Task: estimate the r2SCAN+rVV10 result for the reaction O-H* + HfCl4 → O-HfCl3* + HCl at a full inhibitor layer of pinacolborane (bound by HBpin + H* → BC6H12O2* + H2; 3.3 per nm²) on a-HfO₂ slab with 6.7 surface OH per nm² (1.19 nm² surface unit cell) (remark: not checked against measurements; includes a rearrangement of the surface; one patch of a glass that a learned potential made; other bonds change too; the separated products may be too high).
Answer: energy of the separated products relative to the separated reactants -0.60 eV